DFT results

- non-crystalline In–Ga–Zn oxide with [In]:[Ga]:[Zn] = 2:3:1, Ga atom (bonded to 5 O at 1.84 to 2.06 Å), defect-free, quenched sample 6: LAK on r2SCAN geometries (remark: such values missed their lab check; a learned potential made the glass) ⁷¹Ga quadrupolar coupling constant C_Q -17.8 MHz
- amorphous Ga-Zn oxide (Ga:Zn = 1:2), Ga atom (bonded to 4 O; 3.98 Å from the defect) at an O vacancy (charge +2; the missing O was bonded to 1 Ga and 2 Zn; nearest metals Zn at 1.7 Å, Ga at 2.6 Å, Zn at 3.1 Å, Zn at 3.2 Å and Ga at 3.3 Å): LAK on r2SCAN geometries (remark: such values missed their lab check; a learned potential made the glass) ⁷¹Ga quadrupolar coupling constant C_Q 13.6 MHz